Simulation summary

r2SCAN+D3(BJ)-ATM+SOC predicts that Ba$_{\mathrm{Sr}}$ in In$_{3}$CuSr (I4mm) (1/5 substitution) has a N(E) within ~0.4 eV of E$_{F}$ of 0.382 states/eV per atom.

v2-sregTM gives v$_{\mathrm{Sb}}$ (q = 0) in Cu$_{3}$SbSe$_{4}$ (P$\bar{4}$3m) (32-atom supercell) a N(E) within ~0.4 eV of E$_{F}$ of 0.612 states/eV per atom.